HgMgZnS2Se in No. 6 by r2SCAN → formation enthalpy -0.90 eV/atom